alpha-Al2O3 in R-3c, Ge on Al's site next to Mg on Al's site, charge +1, spin 1/2, about C1 symmetry, nucleus: O with 4 Al at 1.87 to 2.03 Å, 2.56 Å from the atom with the most spin by HSE (remark: HSE06, which gave the structure, may spread the hole too far) => isotropic ¹⁷O hyperfine coupling a -13.3 MHz, axial ¹⁷O hyperfine coupling b (A∥ = a + 2b) -20.2 MHz, net spin on the atom (in its Voronoi cell) 0.116 electrons, net s spin on the atom (in its PAW sphere) 0.003 electrons, net p spin on the atom (in its PAW sphere) 0.103 electrons
Ni(EtCp)2 adsorbed on Ni/Si-terminated NiSi(111) precovered with 1.3 (EtCp) per nm², slab cell with a surface area of 1.54 nm² by RPBE//rev-vdW-DF2 (remark: the same calculation in rev-vdW-DF2 missed its lab check on clean surfaces) => adsorption energy (negative if bound) -0.23 eV, change in adsorption energy from the clean surface (positive if weaker) 0.36 eV
zinc-blende GaAs in F-43m, As_{Ga}-Be_{Ga} pair, ground-state configuration in each charge state by r²SCAN => relaxation volume (charge 0) -5.2 Å³, slope of the formation energy with tensile biaxial strain in the (001) plane (charge 0) 27 meV/%, slope of the formation energy with tensile strain under uniaxial stress along [110] (charge 0, minimum over orientations) 9 meV/%, slope of the formation energy with tensile strain under uniaxial stress along [110] (charge 0, maximum over orientations) 18 meV/%
acid hydrolysis of the Si–N bond in the silicon nitride cluster model SiF3-N(SiH3)2 by H3O⁺ in aqueous solution, plus 6 explicit H2O, etchant conc. 1 M, proceeding associatively by PBE0-D3(BJ)/SMD//B3LYP-D4 (remark: this method missed its lab check; probably too high, as the hydronium must stay beside the bond) => Gibbs energy of the reactant complex relative to the separated reactants (25 °C) 35.2 kJ/mol, Gibbs energy of the first transition state relative to the separated reactants (Si-O forms, 25 °C) 42.6 kJ/mol, Gibbs energy of the first intermediate relative to the separated reactants (adduct, 25 °C) 25.1 kJ/mol, Gibbs energy of the second intermediate relative to the separated reactants (adduct, 25 °C) 26.1 kJ/mol, Gibbs energy of the third transition state relative to the separated reactants (H transfer, 25 °C) 32.9 kJ/mol, Gibbs energy of the third intermediate relative to the separated reactants (adduct, 25 °C) 15.6 kJ/mol
beta-Ga2O3 in C2/m, Li on Ga's site next to N on O's site, charge +2, spin 1/2, on the Ga site with 4 O at a mean 1.84 Å and the O site with 3 Ga at a mean 1.87 Å, about C1 symmetry, nucleus: Li with 4 O at 1.73 to 2.12 Å, 1 N at 2.15 Å and 1 Ga at 2.42 Å, part of the defect, 2.15 Å from the atom with the most spin by HSE => net p spin on the atom (in its PAW sphere) 0.001 electrons
AlSb in F-43m, sheared along [-1-12] on (111), cell otherwise free to relax by RPBE => true shear stress (at 21% shear strain) 5.65 GPa, true shear stress (at 24.5% shear strain) 6.24 GPa, true shear stress (at 26.2% shear strain) 6.44 GPa, true shear stress (at 28% shear strain) 6.47 GPa, true shear stress (at 29.8% shear strain) 6.41 GPa, true shear stress (at 31.5% shear strain) 6.06 GPa
an adatom of S on free-standing monolayer InSe by r2SCAN+rVV10 (remark: not checked against measurements) => binding energy of the free neutral atom to the sheet (positive if bound) 1.83 eV
amorphous In-Ga-Zn oxide (In:Ga:Zn = 1:3:2), In atom (bonded to 5 O and 1 H; to 5 O without the defect; 1.89 Å from the defect) at interstitial H (charge -1; as H on metal; nearest metals In at 1.9 Å, Ga at 1.9 Å, Zn at 2.0 Å, Ga at 3.1 Å and Ga at 3.3 Å) by r²SCAN (remark: such values missed their lab check, which had only other elements; a learned potential made the glass; usually not the lowest form at this charge) => quadrupole coupling C_Q of ¹¹⁵In 155 MHz, field-gradient asymmetry η 0.82
Mo3Al in Pm-3n, He trapped at a vacancy of Mo by r2SCAN+rVV10 on rescaled r2SCAN geometries (remark: not checked against measurements) => log10 of the vacancies per host atom needed to trap half of the He (100 °C) -49.2, log10 of the vacancies per host atom needed to trap half of the He (400 °C) -27.3, log10 of the vacancies per host atom needed to trap half of the He (800 °C) -17.1
NH3-assisted hydrolysis of the Si–N bond in the SiCN cluster model Si(CH3)3-NHSiH3 in aqueous solution, plus 3 explicit H2O, etchant conc. 1 M, proceeding associatively by ωB97M-V/SMD//B3LYP-D4 (remark: this method missed its lab check) => Gibbs energy of the reactant complex relative to the separated reactants (25 °C) 30.0 kJ/mol, Gibbs energy of the first transition state relative to the separated reactants (Si-O forms, 25 °C) 116.9 kJ/mol, Gibbs energy of the intermediate relative to the separated reactants (adduct, 25 °C) 110.5 kJ/mol, Gibbs energy of the product complex relative to the separated reactants (25 °C) -7.0 kJ/mol
a-InGaZnO4 with 6.9 surface OH sites per nm², band of the O-H stretch of weakly hydrogen-bonded OH bonded to two Zn (one mode per cell) at the reacting site before the step O-H* + O-MoO2Cl* → (O)2MoO2* + HCl (earlier: MoO2Cl2 binds at O-H and loses Cl as HCl), 1.2 nm² per periodic cell by GGA-PBEsol (remark: not checked against measurements; one small patch, and a learned potential made the glass; rough, from few k-points) => infrared intensity (per cell, summed over both in-plane directions) 120 km/mol
(-111) facet of monoclinic HfO2 hydroxylated to 2.3 terminal and 2.3 bridging OH sites per nm², band of the Hf-O stretch of OH bonded to Hf (3 modes per cell), 1.3 nm² per periodic cell by GGA-PBEsol (remark: such values missed their lab check in r2SCAN+rVV10) => harmonic wavenumber (intensity-weighted mean) 512 cm-1
4H-SiC in P6_3mc, Be_{Si}-Ge_{Si} pair, 4H polytype, charge -1, spin 1/2, on the hexagonal site of Si and the hexagonal site of Si, about C1 symmetry, nucleus: C with 4 Si at 1.89 to 1.90 Å, 2.96 Å from the atom with the most spin by DD-PBE0 on HSE06 geometries => isotropic ¹³C hyperfine coupling a 10.4 MHz, axial ¹³C hyperfine coupling b (A∥ = a + 2b) 7.84 MHz, net spin on the atom (in its Voronoi cell) 0.068 electrons
(110)-oriented ZnF2 surface, ligand transfer F* + SiCl(CH3)3 → Cl* + SiF(CH3)3, which hands Cl to a top Zn atom (originally bonded to 5 F), 1.65 nm² slab cell by r2SCAN+rVV10 (remark: this method missed its lab check on barriers; a more strongly bound state lies off this path) => overall barrier (largest rise from any state to a later one, desorption included) 0.93 eV
stibnite Sb2S3 in Pnma, Na on Sb's site, on the 4c site with 6 S neighbours at a mean 2.84 Å, with the pure elements as reservoirs by HSE (remark: not checked against measurements) => formation energy with Fermi level at valence band top (charge +2) -1.50 eV
TaF5 adsorbed on F-precovered (15.1 nm⁻²) Al-terminated Al3Ta(110), slab cell with a surface area of 1.4 nm² by RPBE//rev-vdW-DF2 (remark: the same calculation in rev-vdW-DF2 missed its lab check on clean surfaces; the surface itself rearranges; the layer rearranges into a lower form than its reference; an adsorbed state may be short-lived; the layer has a lower arrangement that the search missed; the search may have missed a lower arrangement of the layer; may include a further rebuilding of the surface) => adsorption energy (negative if bound) 0.16 eV
TaN in P-62m, vanadium diffusing by the vacancy mechanism, occupying the Ta lattice site, associated with a missing Ta atom by optB86b-vdW on r2SCAN geometries (remark: the same calculation in r2SCAN missed its lab check; may not be converged with the cell's size) => activation energy of diffusion at a fixed vacancy concentration 3.89 eV
monolayer of MoS2 with S replaced by Cl at 2.9 per nm², recoil ejection of MoCl from the surface, outward-normal kick to the whole MoCl group incl. shared ligands, 4 Mo-S, 1 Mo-Cl and 2 Cl-Mo bonds to the surface, Mo 1.90 Å below the highest atom, 1.40 nm² cell, 0 K, one trajectory, 14.76 eV recoil, departing fragment = kicked atoms plus ligands that stayed on them, minus any that broke away by r2SCAN molecular dynamics => rise of the departing fragment (at 125.67 fs) 3.56 Å, rise of the departing fragment (at 151.87 fs) 4.03 Å, rise of the departing fragment (at 183.35 fs) 4.51 Å, rise of the departing fragment (at 230.36 fs) 5.01 Å, rise of the departing fragment (at 287.92 fs) 5.50 Å, rise of the departing fragment (at 351.61 fs) 6.01 Å
wurtzite AlN, Ti_{Al}-Y_{Al} pair, charge 0, spin 1/2, about Cs symmetry, nucleus: Ti with 4 N at 1.96 to 2.05 Å, part of the defect and with the most spin by HSE => net spin on the atom (in its Voronoi cell) 0.828 electrons, net s spin on the atom (in its PAW sphere) 0.007 electrons, net p spin on the atom (in its PAW sphere) 0.005 electrons, net d spin on the atom (in its PAW sphere) 0.781 electrons
reaction Ir(hfac)(CO)2(g) + 5/2 O3(g) → Ir(s) + CF3CHO(g) + 3/2 CF2O(g) + 1/2 CO2(g) + 3 CO(g) + 5/2 O2(g), hfac: hexafluoroacetylacetonate by r2SCAN+rVV10//rev-vdW-DF2 (remark: this method missed its lab check, putting depositions too far uphill) => electronic reaction energy -6.19 eV, reaction free energy with each gas at 1 bar (200 °C) -10.30 eV, reaction free energy with each gas at 1 bar (300 °C) -11.10 eV, reaction free energy with each gas at 1 bar (400 °C) -11.89 eV
H_i near the SiO2/4H-SiC(0001) and (000-1) interfaces (structure model 3), 1.4 Å past interface 1 into amorphous SiO2 on the 4H-SiC(0001) Si face, bonds to 1 C when charged +1, to 1 C when charged -1 by TASK (remark: one site in one model; its rebonding leaves an atom further out short of a bond; the same calculation in HSE06 missed its lab check) => effective correlation energy U (charge 0) 0.69 eV
Ge in Fd-3m, ordered alloy with Ga on 1 of 16 Ge sites, neutral Ge15Ga cell of symmetry R3m by r²SCAN => mean lattice constant a (of the host's cell) 5.682 Å
O vacancy near the Al2O3/In-terminated InAs(001) interface, 0.4 Å into the amorphous Al2O3 from interface 1, the upper cation-terminated (001) face of InAs against Al2O3, total charge 0, reaction: the O vacancy + H2 → 2 H on its cations by r²SCAN (remark: one path at one site in one model; the H2 is bound to the site; an end point may not be fully relaxed; may include a change elsewhere in the stack; not checked against measurements) => energy of the transition state relative to the neutral site alone and H2 in the gas 0.50 eV, energy of the final state relative to the neutral site alone and H2 in the gas -0.41 eV
Si(100)-p(2×2) + 5.1 HBr/nm², adsorbed on the bare buckled-dimer surface, removal of one surface atom as SiBr3(g), 1.18 nm² slab cell by HSE06//r2SCAN+rVV10 (remark: not checked against measurements; a rebuilt layer, which a real surface needn't reach; an upper bound) => removal energy (at the easiest site found, with any ligands taken from the surface) 2.62 eV
decomposition of adsorbed RhO(chd) to adsorbed RhO and adsorbed 1,3-cyclohexadiene on Rh(211), chd: 1,3-cyclohexadiene by harmonic transition-state theory on RPBE//rev-vdW-DF2 (remark: an adsorbate's ring lies on the surface, and has nearly left its metal; the barrier may be too low, as DFT didn't follow the whole path) => log10 of the forward rate constant in s⁻¹ (200 °C) 11.0, log10 of the forward rate constant in s⁻¹ (300 °C) 11.3, log10 of the forward rate constant in s⁻¹ (400 °C) 11.5
product complex for the gas-phase ligand-exchange reaction WH3(O)Cl + AlH3 → WH4(O) + AlH2Cl, singlet state by r2SCAN-D4//ωB97X-D3(BJ) (remark: not checked against measurements) => enthalpy at 298 K relative to the separated reactants -160.1 kJ/mol
adsorbate-free hexagonal La2O3(0001), surface O atom (bonded to 4 La; 1.3 Å below the adsorbate-free surface's top heavy atom; one of 2 alike) beside reacted Si2Cl6 (split into Cl4Si2 (on La and O) and 2 × Cl (on La)), adsorbed at an areal density of 0.83/nm² by r2SCAN on r2SCAN+rVV10 geometries (remark: other products may be lower) => Bader charge of O (ground state) -1.35 e, range of the initial-state O 1s shifts over the like atoms (highest less lowest) 0.06 eV
a 4-atom In cluster on bare β-Mo2N(001), lowest form found, unreacted with the surface by RPBE (remark: the same calculation in r2SCAN+rVV10 missed its lab check) => binding energy per atom against isolated adatoms (positive if bound) 0.12 eV, energy to detach one atom as an isolated adatom 0.18 eV, binding energy per atom against free atoms (positive if bound) 2.30 eV, energy to split into adsorbed clusters of 2 and 2 atoms 0.48 eV
Ti2AlN in P6_3/mmc, V_N–F complex, N vacancy creation plus F insertion beside 6 Ti, chemical potentials set by F2 gas and pure nitrogen by r2SCAN+rVV10 on rescaled r2SCAN geometries (remark: not checked against measurements) => solution energy (without zero-point energy) 1.25 eV, solution energy (with zero-point energy from r2SCAN) 1.28 eV
antimony-doped GeO2 in the rutile (P42/mnm) structure (Sb on 6.25% of Ge sites, 2.2×10²¹ Sb atoms per cm³), periodic charge-neutral doping, pristine r2SCAN lattice constants, SOC not included by HSE06 on r2SCAN geometries (remark: this method missed its lab check) => rise of the absorption edge (undoped host with as many electrons in rigid bands) 1.897 eV, optical effective mass (undoped host with as many electrons in rigid bands) 0.531 m_e, unscreened plasma energy (undoped host with as many electrons in rigid bands) 2.41 eV
amorphous In-Zn mixed oxide with a molar In-to-Zn ratio of 1:2, O atom (bonded to 1 In and 3 Zn; 3.92 Å from the defect) at an O vacancy (charge +2; the missing O was bonded to 2 In and 2 Zn; nearest metals Zn at 2.2 Å, Zn at 2.7 Å, In at 2.8 Å, In at 3.0 Å and Zn at 3.1 Å) by r²SCAN (remark: such values missed their lab check; a learned potential made the glass) => quadrupole coupling C_Q of ¹⁷O -2.68 MHz, field-gradient asymmetry η 0.32
amorphous Ga-Zn oxide (Ga:Zn = 5:1), O atom (bonded to 3 Ga and 1 Zn; 3.38 Å from the defect) at an O vacancy (charge +2; the missing O was bonded to 2 Ga and 1 Zn; nearest metals Ga at 1.8 Å, Zn at 2.4 Å, Ga at 2.5 Å, Ga at 3.2 Å and Ga at 3.5 Å) by HSE06 on r2SCAN geometries (remark: such values missed their lab check; a learned potential made the glass) => quadrupole coupling C_Q of ¹⁷O -3.27 MHz